DFT results

| formula | space group | case | functional | E_f [eV] |
|---|---|---|---|---|
| Pd5Se8 | I-4m2, no. 119 | neutral Pd monovacancy (VPd) (6-fold site), 26-atom supercell, Pd-rich conditions | r2SCAN meta-GGA | 2.25 |